DFT results

r2SCAN+rVV10 predicts that BaYAgSe3 (space group Cmcm) has an energy of formation of -1.82 eV per atom.
r²SCAN predicts that ZrW2 (space group Fd-3m) has an energy of formation of -0.14 eV per atom.
r2SCAN+rVV10 predicts that monoclinic Pb2TiO7Se2ClF (space group P2_1) has a net moment of 0.00 μB per atom.
a photovoltaic cell's simulation (drift-diffusion, with G0W0's gap and AMSET on r2SCAN's bands) predicts that cubic Si3As4 (space group P-43m) (light: lamp, lifetime: 1, gap: G0W0, bands: semilocal) has a cell efficiency under the lamp of 4 %, an open-circuit voltage under the lamp of 0.20 V, a short-circuit current per watt under the lamp of 399 mA/W and a fill factor under the lamp of 51 %.